Simulation summary

Calculations on Y$_2$Cu$_3$Ga$_2$ [C2/m] with r2SCAN yield an elastic stiffness C46 of -6.2 GPa. With r²SCAN+U+rVV10, we obtain for CrSbF$_{10}$ [P2$_1$/c] an elastic stiffness C46 of 3.4 GPa. With r2SCAN, we obtain for Ni$_2$AlSi$_2$ [P$\bar{3}$m1] an elastic stiffness C11 of 267 GPa, an elastic stiffness C12 of 135 GPa, an elastic stiffness C13 of 98.2 GPa, an elastic stiffness C33 of 334 GPa, an elastic stiffness C44 of 52.6 GPa and an elastic stiffness C14 of -21.1 GPa. With r²SCAN+rVV10, we obtain for C$_4$H$_{14}$Al$_2$N$_2$O$_{10}$P$_2$ [P2$_1$/c] an elastic stiffness C44 of 28.3 GPa, an elastic stiffness C55 of 27.8 GPa, an elastic stiffness C66 of 28.6 GPa, an elastic stiffness C15 of 13.1 GPa, an elastic stiffness C25 of 5.9 GPa and an elastic stiffness C35 of 25.2 GPa. Calculations on ordered Mg$_2$Sn$_{0.75}$Si$_{0.25}$ [Pm$\bar{3}$m] with r2SCAN yield an elastic stiffness C11 of 96.7 GPa, an elastic stiffness C12 of 24.8 GPa and an elastic stiffness C44 of 41.9 GPa. Calculations on LiErP$_4$O$_{12}$ [C2/c] with r2SCAN yield an elastic stiffness C44 of 23.2 GPa, an elastic stiffness C55 of 42.1 GPa, an elastic stiffness C66 of 37.2 GPa, an elastic stiffness C15 of 13.7 GPa, an elastic stiffness C25 of -1.9 GPa and an elastic stiffness C35 of 14.1 GPa. Calculations on MnFeGe [Pnma] with r2SCAN yield an elastic stiffness C44 of 83.4 GPa, an elastic stiffness C55 of 63.3 GPa and an elastic stiffness C66 of 116 GPa. Calculations on Sr$_2$Ca$_2$Au [C2/m] with r2SCAN (remark: elastically unstable) yield an elastic stiffness C44 of 4.1 GPa, an elastic stiffness C55 of 9.0 GPa, an elastic stiffness C66 of -4.5 GPa, an elastic stiffness C15 of 1.6 GPa, an elastic stiffness C25 of 0.5 GPa and an elastic stiffness C35 of -3.6 GPa. Calculations on Tb$_3$FeAlS$_7$ [P6$_3$] with r2SCAN yield an elastic stiffness C11 of 111 GPa, an elastic stiffness C12 of 44.1 GPa, an elastic stiffness C13 of 47.9 GPa, an elastic stiffness C33 of 109 GPa and an elastic stiffness C44 of 37.4 GPa. Calculations on Tb3Pd7P4 [C2/m] with r2SCAN yield an elastic stiffness C11 of 219 GPa, an elastic stiffness C12 of 107 GPa, an elastic stiffness C13 of 101 GPa, an elastic stiffness C22 of 202 GPa, an elastic stiffness C23 of 120 GPa and an elastic stiffness C33 of 220 GPa. With r2SCAN, we obtain for Y$_3$FeNi$_8$ [R$\bar{3}$m] an elastic stiffness C11 of 218 GPa, an elastic stiffness C12 of 95.5 GPa, an elastic stiffness C13 of 94.6 GPa, an elastic stiffness C33 of 247 GPa, an elastic stiffness C44 of 48.4 GPa and an elastic stiffness C14 of 3.8 GPa. Calculations on Sr$_{11}$Cd$_6$Sb$_{12}$ [C2/m] with r²SCAN+rVV10 yield an elastic stiffness C44 of 25.6 GPa, an elastic stiffness C55 of 23.9 GPa, an elastic stiffness C66 of 29.5 GPa, an elastic stiffness C15 of 1.7 GPa, an elastic stiffness C25 of 1.0 GPa and an elastic stiffness C35 of -3.2 GPa.